Computed values

Q: What does optB88-vdW//rev-vdW-DF2 give for SiF4 adsorbed on Si-terminated Mo3Si(110) precovered with 14.8 Si per nm² (1.35 nm² cell) (remark: the same calculation in rev-vdW-DF2 missed its lab check on clean surfaces; the layer has a lower arrangement that the search missed)?
A: The adsorption energy, with more negative values meaning stronger binding is -0.35 eV and the adsorption energy difference from the bare surface (positive if weaker) is -0.06 eV.

Task: estimate the r2SCAN meta-GGA result for an O atom (bonded to 2 In, 1 Ga and 1 Zn; 2.97 Å from the defect) at interstitial H (charge -1; as a hydroxyl; nearest metals Zn at 2.5 Å, In at 2.6 Å, In at 2.7 Å, In at 2.7 Å and In at 2.7 Å) in a-InGaZnO₄ (cooling rate 3 K/ps) (remark: such values missed their lab check; a learned potential made the glass; metals trap two of the electrons, and in HSE06 such forms are almost never as stable as charge +1; includes a lasting rearrangement of the glass).
Answer: oxygen-17 quadrupolar coupling C_Q -2.58 MHz and electric-field-gradient (EFG) asymmetry η 0.62